Calculated properties

| Crystal | Case | Functional | Remark | Result |
|---|---|---|---|---|
| amorphous SiO2 with a surface OH density of 4.1 nm⁻² | band of the Si-O stretch of O bonded to Ru and Si (one mode per cell) at the reacting site before the step O-H* + O-Ru(C5H5)* → (O)2Ru* + CpH (earlier: RuCp2 binds at O-H and loses Cp as CpH), cell covering 1.5 square nanometres | r2SCAN+rVV10 | not checked against measurements; one small patch, and a learned potential made the glass | IIR per cell (E ⊥ surface) 100 km/mol |
| clean (110) surface of tungsten | band of the bend of CH bonded to two C and Ru (mixed with the C-C stretch of CH bonded to two C and Ru; the 4th highest in wavenumber of 6 such; 2 modes per cell) at the reacting site after the step RuCp2 → Ru(C5H5)* + C5H5*, cell covering 1.1 square nanometres | r2SCAN+rVV10 | not checked against measurements; the product may have lower forms | IIR per cell (E ⊥ surface) 0.1 km/mol |
| β-Si3N4(10-10) with 4.5 NH2/nm² and 4.5 NH/nm² | band of the antisymmetric N-H stretch of weakly hydrogen-bonded NH2 bonded to Si (one mode per cell) at the reacting site after the step N-H* + Hf(NMe2)4 → N-Hf(NMe2)3* + HNMe2, cell covering 1.3 square nanometres | PBEsol | not checked against measurements; the product may have lower forms | IIR per cell (E ⊥ surface) 2.6 km/mol |
| amorphous InGaZnO4 with a surface OH density of 6.9 nm⁻² | band of the Ga-O stretch of OH bonded to Ga and W (mixed with the antisymmetric W-F stretch of F bonded to W; Ga-F stretch of F bonded to Ga and W; one mode per cell) at the reacting site before the step O-H* + O-WF5* → (O)2WF4* + HF (earlier: WF6 binds at O-H and loses F as HF), cell covering 1.2 square nanometres | rev-vdW-DF2 | not checked against measurements; one small patch, and a learned potential made the glass | IIR per cell (E ⊥ surface) 4.0 km/mol |
| O/Ru(0001) at θ = 1/4 ML, hcp hollow sites, (2×2) | band of the C-H stretch of CH3 bonded to N (the 3rd highest in wavenumber of 4 such; one mode per cell) at the reacting site after the step Hf(NMe2)4 → Hf(NMe2)3* + NMe2*, cell covering 1.0 square nanometres | r2SCAN+rVV10 | not checked against measurements; the product may have lower forms | IIR per cell (E ⊥ surface) 5.4 km/mol |
| bare h-La2O3(0001) | band of the Mo-Cl stretch of Cl bonded to Mo (mixed with the La-O stretch of O bonded to La and Mo; one mode per cell) at the reacting site after the step MoO2Cl2 → MoO2Cl* + Cl*, cell covering 1.2 square nanometres | r2SCAN+rVV10 | not checked against measurements; the product may have lower forms | IIR per cell (E ⊥ surface) 9.2 km/mol |
| Si(110) with adsorbed H covering the rest of the surface | band of the symmetric C-H stretch of CH3 bonded to Ga (mixed with the symmetric C-H stretch of CH3 bonded to Si; 2 modes per cell) at the reacting site after the step Ga(CH3)3(g) → Ga(CH3)2* + CH3* (at two bonded surface atoms (bare Si and bare Si)), cell covering 1.3 square nanometres | PBEsol | not checked against measurements; the product may have lower forms; rough, from few k-points | IR intensity per cell summed over both in-plane directions 8.4 km/mol |
| zinc-blende ZnS(110) slab bearing two intact H2S, one SH and one H for every three surface Zn atoms | band of the scissor of SH2 bonded to Zn (3 modes per cell) at the reacting site before the step S-H* + MoO2Cl2 → S-MoO2Cl* + HCl, cell covering 1.2 square nanometres | r2SCAN+rVV10 | not checked against measurements | IIR per cell (E ⊥ surface) 4.5 km/mol |
| AlN(10-10) slab with a single H adsorbed on every top-layer N and a single NH2 on every top-layer Al | band of the Hf-N stretch of N bonded to two C and Hf (mixed with the rock of CH3 bonded to N; rock of CH3 bonded to C; one mode per cell) at the reacting site after the step N-H* + Hf(NEtMe)4 → N-Hf(NEtMe)3* + HNEtMe, cell covering 0.9 square nanometres | PBEsol | not checked against measurements; the product may have lower forms; rough, from few k-points | IR intensity per cell summed over both in-plane directions 62 km/mol |
| hydroxylated α-Al2O3(0001), with 15.3 bridging OH per nm² | band of the skeletal bend at CH bonded to two C and Ru (mixed with the antisymmetric Ru-C stretch of CH bonded to two C and Ru; 2 modes per cell) at the reacting site after the step O-H* + RuCp2 → O-Ru(C5H5)* + CpH, 1.4 nm² cell | rev-vdW-DF2 | not checked against measurements; the product may have lower forms | IIR per cell (E ⊥ surface) 6.1 km/mol |
| bare Mo(110) | band of the umbrella of CH3 bonded to O (one mode per cell) at the reacting site before the step OMe* → H2C=O* + H* (earlier: OMe is adsorbed alone), 1.1 nm² cell | r2SCAN+rVV10 | not checked against measurements | IIR per cell (E ⊥ surface) 3.9 km/mol |
| bare GaN(10-10) | band of the symmetric N-C stretch of CH3 bonded to N (mixed with the rock of CH3 bonded to N; one mode per cell) at the reacting site after the step SiMe3(NMe2) → SiMe3* + NMe2*, 1.0 nm² cell | PBEsol | not checked against measurements; the product may have lower forms | IIR per cell (E ⊥ surface) 9.3 km/mol |